Computed values

formula; symmetry; system; method; remark; result
beta-Si3N4; P6_3/m, hexagonal; Si_N–v_N, first N site 3-coordinate by Si, mean 1.74 Å, second N site 3-coordinate by Si, mean 1.74 Å, spin-only moments 1 μB (charge -1) and 0 μB (charge -2); HISS; "one charge is never the lowest (negative U); such barriers missed their lab check, and real ones can be far lower"; "classical capture barrier from the configuration-coordinate curves (electron capture at charge -1) 1.15 eV; Marcus capture barrier (electron capture at charge -1) 0.73 eV"
amorphous-phase InGaZnO4; -; "In atom (neighbours O at 2.09, 2.17, 2.19, 2.20, 2.33 and 2.60 Å; nearest metal Ga at 3.13 Å; 4.62 Å from the defect) at an O vacancy (charge +1; the missing O was bonded to 1 In, 1 Ga and 2 Zn; nearest metals Ga at 1.8 Å, Zn at 2.1 Å, Zn at 2.1 Å, In at 2.7 Å and In at 3.2 Å)"; LAK on r²SCAN geometries; "not checked against measurements; a learned potential made the glass; the isotropic part lacks core polarization; this form is never the stable one in HSE06"; "isotropic ¹¹⁵In hyperfine coupling 36.6 MHz; principal ¹¹⁵In hyperfine value (smallest in size) 35.2 MHz; principal ¹¹⁵In hyperfine value (middle in size) 35.4 MHz; principal ¹¹⁵In hyperfine value (largest in size) 39.1 MHz"
bare silicon (100) with p(2×2) dimer buckling; -; one impact of a neutral 25 eV H atom, at normal incidence, aiming point 0.1 Å from the highest Si atom, line of incidence 0.10 Å from surface Si and 1.82 Å from Si at a depth of 1.4 Å, substrate at 0 K; r²SCAN molecular dynamics; "not checked against measurements; the pseudopotentials make the closest collision's repulsion too low; one trajectory, not a mean"; number of the slab's bonds left broken (between the atoms that remain, after relaxing) 0.00
gas-phase dissociation GaF3(py)⁺ (in loosely held pieces) → GaF2(py) + F⁺; -; py: pyridine; ωB97M-V//ωB97X-D3(BJ); not checked against measurements; dissociation energy at 0 K 12.51 eV